{"formula": "R3m MoS2(0001) on P4/nmm SnO(001)", "xc": "r²SCAN+rVV10 with HSE06 band edges", "VBO (MoS2 relative to SnO) [eV]": -0.967, "CBO (MoS2 relative to SnO) [eV]": 0.202}
{"formula": "GdGaO3", "sg": "Pnma", "xc": "r2SCAN", "volumetric mass density [g/cc]": 8.14, "formation energy ΔEcp relative to the most competing phases [meV per atom]": 24, "cohesive energy Ec [eV/atom]": 6.02}
{"formula": "P42/mnm ZnSb2O6(101) on Pna21 BeSiN2(010)", "xc": "r²SCAN+rVV10", "ideal work of separation (W_sep) [J/m^2]": 2.53, "minimum distance across the interface d_min [angstrom]": 1.63, "dipole-induced potential shift at the interface [eV]": 0.906}
{"formula": "InVO4(010)/hexagonal MoS2(0001) heterojunction", "xc": "r²SCAN+rVV10 with HSE06 band edges", "VBO (InVO4 relative to MoS2) [eV]": -3.73, "CBO (InVO4 relative to MoS2) [eV]": -0.528}
{"formula": "Hg2GeSe4(001) with a SrTiO3(100) overlayer", "xc": "r²SCAN+rVV10", "ideal work of separation (W_sep) [J/m^2]": 0.632, "minimum distance across the interface d_min [angstrom]": 2.24, "dipole-induced potential shift at the interface [eV]": 0.248}
{"formula": "ScOBr on SnSe2", "xc": "r²SCAN+rVV10 with HSE06 band edges", "CBO (ScOBr relative to SnSe2) [eV]": 1.77}
{"formula": "amorphous Hf0.8Ba0.2O1.1N0.47 on GaN", "xc": "r²SCAN with hybrid band edges", "remark": "a learned potential made the glass", "VBO (GaN relative to Hf0.8Ba0.2O1.1N0.47) [eV]": -0.259}
{"formula": "Fm-3m Au(111) on Fm-3m CaF2(111)", "xc": "r²SCAN+rVV10 with HSE06 band edges", "remark": "this method failed a lab check: a barrier's change between two metals on one substrate", "electron barrier height [eV]": 4.57, "hole barrier height [eV]": 4.92}
{"formula": "TiSi2(001) (Fddd) with a Th(111) overlayer", "xc": "r²SCAN+rVV10", "ideal work of separation (W_sep) [J/m^2]": 2.92, "minimum distance across the interface d_min [angstrom]": 2.80, "contact potential difference Φ(Th) − Φ(TiSi2) [eV]": -0.0243}
{"formula": "Pnma Pt3Ge2(001) on Fddd TiSi2(111)", "xc": "r²SCAN+rVV10", "ideal work of separation (W_sep) [J/m^2]": 2.45, "minimum distance across the interface d_min [angstrom]": 2.30, "contact potential difference Φ(Pt3Ge2) − Φ(TiSi2) [eV]": 0.300}
{"formula": "Ga2Mg3Se6", "sg": "C2, No. 5", "xc": "r2SCAN", "magnetization M [μ_B/atom]": 0.0}
{"formula": "Zn2V2O7(110) with a Pt(111) overlayer", "xc": "r²SCAN+rVV10", "remark": "this method failed a lab check: work of separation", "ideal work of separation (W_sep) [J/m^2]": 1.10}
{"formula": "Au2PdZr", "sg": "Pmmn, No. 59", "xc": "r2SCAN", "B0 [GPa]": 164}
{"formula": "P63/mmc Sc2O2S(0001) on F-43m CdTe(110), fit 3", "xc": "r²SCAN+rVV10", "ideal work of separation (W_sep) [J/m^2]": 0.215, "minimum distance across the interface d_min [angstrom]": 2.31, "dipole-induced potential shift at the interface [eV]": -0.298}
{"formula": "monolayer GaSe on Td-MoTe2", "xc": "r²SCAN+rVV10", "unrelaxed W_sep [J/m^2]": 0.229, "vertical distance between the monolayer and the surface [angstrom]": 3.55, "WF of the contact [eV]": 4.55, "vacuum level (VL) shift due to the added sheet [eV]": 0.00848}
{"formula": "Im-3m Na(100) on Pmmn RuB2(110)", "xc": "r²SCAN+rVV10", "ideal work of separation (W_sep) [J/m^2]": 1.82, "minimum distance across the interface d_min [angstrom]": 2.73, "contact potential difference Φ(Na) − Φ(RuB2) [eV]": -2.76}